First-principles data

DFT-PBE gives the (11-20) trigonal AlGa2P2As surface (space group #156) (7.9 Å thick layer) a specific surface energy of 0.70 J/m².
DFT-PBEsol gives a neutral Zn vacancy in ZnAl2 (space group P-3m1) (24-atom cell) a mean radial shift ⟨Δr⟩ of the defect's first neighbours (negative if inward) of -0.041 Å and a largest atomic shift in the host crystal of 0.088 Å.
PBE+D3 predicts that orthorhombic ordered Mg0.2Cd0.4Zn0.4Te (space group #44) has a hole conductivity effective mass (directional harmonic mean) of 0.233 mₑ.
DFT-PBE predicts that monoclinic Ti3TaGe2Si6 (space group #5) has an average nearest-neighbor distance around Ti (CN = 10) of 2.714 Å and an average nearest-neighbor distance around Ta (CN = 10) of 2.733 Å.
CHGNet 0.3.0 (machine-learned potential) predicts that VCrF6 (space group R-3) has a V/N of 13.1 Å^3/atom.
TPSS gives a (110) thin film of magnesium oxide (MgO) (thickness t ≈ 7 Å) a theoretical E_g^dir of 2.116 eV.
DFT-r2SCAN gives the (100) β-Sn-type indium antimonide surface (17.9 Å thick layer) a specific surface energy of 0.39 J/m².
DFT-HSE06 predicts that a neutral Te-site vacancy (V_{Te}) (site 1 of 6) in a sheet of Bi3SbTe6 (supercell of 20 atoms) has an electron affinity of 4.33 eV.
DFT-PBE predicts that C incorporated on the N sublattice (C_{N}) in trigonal MoTaN2 (space group #164) (x_C = 5.56%) has a cell parameter a of 2.901 Å, a unit cell dimension c of 5.784 Å, an average bond length at the dopant site (6 nearest neighbors) of 2.206 Å and a relative change in volume per atom of 0.287 %.
DFT-PBEsol predicts that the (100) surface of TiVO4 (space group P-421m) (4.6 Å film) has a specific surface energy of 0.82 J/m².
PBE+rVV10L gives Ta incorporated on the Sc sublattice (Ta_{Sc}) in B1 scandium nitride (substituted fraction x = 1/16) a N(E) within ~0.4 eV of E_F of 0.112 states/eV per atom.
DFT-PBE predicts that neutral Al on the Mo site (Al_{Mo}) in A15 AlMo3 (space group #223) (supercell of 32 atoms, under aluminum-rich conditions) has a formation energy of 0.53 eV.
DFT-PBEsol predicts that the (100) surface of TaNbN (space group P4/nmm) (4.7 Å film) has an E_vac − E_F of 3.88 eV.
DFT-PBEsol predicts that the (010) orthorhombic ordered Hf0.5Ti0.5O2 surface (space group #18) (5.1 Å thick layer) has an E_vac − E_VBM of 6.75 eV.
DFT-PBEsol gives orthorhombic Ru2Si (space group #62) a N(E) within ~0.4 eV of E_F of 0.777 states/eV per atom.
RPBE predicts that a (001) thin film of Al5Cu (slab thickness ca. 13 Å, Miller indices {111} in the underlying cubic lattice, Ga substitution at the outermost Al positions) has an E_vac − E_F of 3.94 eV.